First-principles data

Task: estimate the r²SCAN result for LaAu4In5 (space group C2/m).
Answer: DOS at the Fermi level 0.44 per eV per atom

Task: estimate the r²SCAN result for Co$_{8}$Mn (space group I4/mmm).
Answer: volume 11.2 Å³/atom

Task: estimate the r²SCAN+rVV10 result for AuBr$_{4}$Sb (space group C2/c).
Answer: electron occupation of the 5d subshell per gold atom 9.7, occupied Au 5d band center relative to the valence band maximum -2.06 eV, electron occupation of the 5s subshell per antimony atom 2.0, occupied Sb 5s band center relative to the valence band maximum -7.86 eV, electron occupation of the 5p subshell per antimony atom 2.1 and electron occupation of the 4p subshell per bromine atom 5.3

Q: What does r²SCAN+rVV10 give for BiLa$_{3}$O (space group Pm-3m)?
A: The reflectivity at 450 nm is 39 %, the reflectivity at 550 nm is 36 %, the reflectivity at 633 nm is 43 % and the reflectivity at 650 nm is 47 %.

Q: What does r²SCAN give for BaInAl (space group Pnma)?
A: The Im ε$_{inter}$ at ħω = 0.5 eV is 25, the Im ε$_{inter}$ at ħω = 0.75 eV is 21, the Im ε$_{inter}$ at ħω = 1 eV is 19, the Im ε$_{inter}$ at ħω = 1.25 eV is 28, the Im ε$_{inter}$ at ħω = 1.5 eV is 31 and the Im ε$_{inter}$ at ħω = 2 eV is 29.

Task: estimate the r²SCAN result for AlAu$_{2}$GaY (space group P4/nmm).
Answer: Drude plasma frequency 5.48 eV, rms band velocity at the Fermi level 7.46 ×10⁵ m/s, product of resistivity and mean free path 12.8 ×10⁻¹⁶ Ω m², lowest Drude plasma frequency 4.20 eV, max. plasma freq. 6.02 eV and resistivity × MFP along the best axis 10.7 ×10⁻¹⁶ Ω m²

Task: estimate the r²SCAN result for IrO$_{6}$SnSr$_{2}$ (space group P2$_{1}$/c).
Answer: Bader volume averaged over Sr sites 15.6 Å3, Bader volume averaged over Sn sites 9.6 Å3, Bader volume averaged over Ir sites 12.2 Å3 and Bader volume averaged over O sites 12.6 Å3

Q: What does r²SCAN give for AgRh$_{2}$Sn$_{4}$ (space group R-3m)?
A: The calculated energy gap is 0.00 eV.

Task: estimate the r²SCAN+rVV10 result for Rb2NbI5Cl (space group I4mm).
Answer: nearest-neighbour bond length d(Nb–Cl) 2.35 Å, nearest-neighbour bond length d(Nb–I) 2.73 Å and nearest-neighbour bond length d(Rb–I) 3.88 Å

Task: estimate the r²SCAN result for LaMg6Zn2 (space group P4/mmm).
Answer: elastic modulus c$_{11}$ 75.9 GPa, elastic modulus c$_{12}$ 27.1 GPa, elastic modulus c$_{13}$ 40.7 GPa, elastic modulus c$_{33}$ 50.6 GPa, elastic modulus c$_{44}$ 42.0 GPa and elastic modulus c$_{66}$ 35.0 GPa

Q: What does r²SCAN give for B$_{4}$Cr$_{3}$Mo$_{2}$ (space group P2$_{1}$/c)?
A: The first-neighbor distance r(B–B) is 1.81 Å, the nearest-neighbour bond length d(Cr–B) is 2.13 Å and the nearest-neighbour bond length d(Mo–B) is 2.29 Å.

Task: estimate the r²SCAN result for Ba2Re6S11 (space group R-3c).
Answer: electron effective mass m$_{n}$* (density of states) 9.6 m_e, CB effective density of states at room temperature 7.5e+20 cm⁻³, CB1–CB2 separation 0.00 eV, m$_{h}$* 1.5 m_e, hole density-of-states effective mass 2.4 m_e and valence band effective density of states N$_{v}$ at room temperature 9.3e+19 cm⁻³

Q: What does r²SCAN give for BaAu4Sn4 (space group C2/m)?
A: The nearest-neighbour bond length d(Au–Sn) is 2.71 Å and the nearest-neighbour bond length d(Ba–Au) is 3.52 Å.

Q: What does r²SCAN give for As$_{4}$AuLa$_{2}$Rh$_{3}$ (space group P-4m2)?
A: The V$_{zz}$ at the La nucleus is 1.20 ×10²¹ V/m², the EFG asymmetry (La) is 0.23, the magnitude of e²qQ/h at the La site is 5.98 MHz and the frequency of the uppermost La NQR line is 1.27 MHz.

Q: What does HSE06 give for Al$_{2}$Ba$_{2}$Sb$_{3}$ (space group C2/m)?
A: The calculated SOC-corrected band gap is 0.00 eV.

As measured, PdSb2 (Pa-3) has a band gap of 0 eV (a metal, no gap).
Task: estimate the r²SCAN result for pyrite-type PdSb$_{2}$.
Answer: calculated energy gap 0.00 eV

Q: What does r²SCAN+U+rVV10 give for Br$_{4}$Cl$_{2}$NiRb$_{2}$ (space group I4/mmm)?
A: The resistivity × MFP, worst axis is 397 ×10⁻¹⁶ Ω m² and the charge-current spin polarization P$_{j}$ is 63 %.

Q: What does r²SCAN give for Hf$_{2}$VZn (space group P4/mmm)?
A: The magnetization M is 0.00 μB/atom.

Q: What does r²SCAN give for La6Zn5Al (space group Cmmm)?
A: The bulk modulus is 48 GPa.

Task: estimate the r²SCAN result for AuGaMgZn (space group R3m).
Answer: small-sphere absorption in water over the 400–700 nm range 17 μm²/μm³ and small-sphere absorption in water over the 700–1350 nm range 4.3 μm²/μm³

Task: estimate the r²SCAN+U shifted to the HSE06 gap result for Cr$_{2}$O$_{8}$ScY (space group F222).
Answer: static index of refraction (electronic only) 2.25, high-frequency dielectric constant 5.07, refractive index at 589 nm 2.99, birefringence Δn at long wavelengths 0.183, refractive-index anisotropy at 589 nm 0.068 and threshold energy for direct absorption of 1 per micrometer 2.19 eV

Task: estimate the r²SCAN result for C$_{2}$Hf$_{3}$Sn$_{2}$Ti (space group P3m1).
Answer: unscreened Drude plasma energy 4.92 eV, minimum Drude plasma frequency over polarization directions 3.28 eV, lowest plasmon energy 17.30 eV, absorptance averaged over the solar spectrum in the opaque limit 46 %, light transmittance τ$_{v}$ of a 10 nm layer 27 % and energy width ΔE of the hyperbolic window 0.00 eV

Task: estimate the r²SCAN result for La$_{2}$NiPdZn$_{4}$ (space group Amm2).
Answer: electron occupation of the 4d subshell per palladium atom 9.3, band center ε_4d − E$_{F}$ of occupied Pd states -3.64 eV, electron occupation of the 3d subshell per zinc atom 10 and band center ε_3d − E$_{F}$ of occupied Zn states -7.28 eV

Task: estimate the r²SCAN result for LaAg6Al6 (space group Immm).
Answer: bulk modulus 95 GPa

Q: What does r²SCAN give for Hf4MoAu3 (space group P4/mmm)?
A: The V$_{zz}$ at the Mo nucleus is 13.3 ×10²¹ V/m², the EFG asymmetry (Mo) is 0.00, the magnitude of e²qQ/h at the Mo site is 7.09 MHz and the frequency of the uppermost Mo NQR line is 2.13 MHz.

Task: estimate the r²SCAN+rVV10 shifted to the HSE06 gap result for BaCd$_{2}$Rb$_{2}$Se$_{4}$ (space group C2/m).
Answer: calculated onset–gap separation (E$_{onset}$ − E$_{gap}$) 0.18 eV, threshold energy for direct absorption of 10 per micrometer 3.52 eV, optical absorption coefficient for vertical transitions at a wavelength of 589 nm 0.00 per μm and maximum theoretical PV efficiency for a 0.5-micrometer-thick absorber (direct absorption only) 14.9 %

Task: estimate the r²SCAN+U+rVV10 result for BrCl$_{2}$Cr (space group C2/m).
Answer: intralayer hole effective mass 3.0 m_e, hole density-of-states effective mass 1.9 m_e, valence band effective density of states N$_{v}$ at room temperature 6.5e+19 cm⁻³, separation of the two highest valence bands in the VBM spin channel 0.31 eV and depth of the opposite-spin valence-band top below the VBM 0.50 eV

Q: What does r²SCAN+U give for CoO$_{6}$Sc$_{2}$Sn (space group R3)?
A: The largest magnetic moment from the spin density integrated over an atomic sphere is 2.60 Bohr magnetons.

Task: estimate the r²SCAN shifted to the HSE06 gap result for Ca$_{2}$NpO$_{4}$ (space group Pbam).
Answer: threshold energy for direct absorption of 1 per micrometer 3.77 eV, calculated onset–gap separation (E$_{onset}$ − E$_{gap}$) 0.22 eV, threshold energy for direct absorption of 10 per micrometer 4.61 eV, optical absorption coefficient for vertical transitions at a wavelength of 589 nm 0.00 per μm and maximum theoretical PV efficiency for a 0.5-micrometer-thick absorber (direct absorption only) 0.4 %

Q: What does r²SCAN give for PbSr (space group Cmcm)?
A: The density of states at the Fermi energy including spin-orbit interaction is 0.36 per eV per atom.

Q: What does r²SCAN give for As$_{2}$MnPd$_{7}$ (space group I4/mmm) (remark: metallic, and in good metals electrons carry most of the heat)?
A: The ratio of bulk to shear moduli (K/G) is 3.31, the longitudinal speed of sound is 4.69 km/s, the shear sound velocity is 2.18 km/s, the average sound speed v$_{avg}$ is 2.45 km/s, the θ$_{D}$ is 290 K and the glass limit of κ$_{lat}$ is 0.79 W m⁻¹ K⁻¹.

Q: What does HSE06 give for F$_{5}$MgMo (space group P2$_{1}$/c)?
A: The calculated energy gap is 3.96 eV.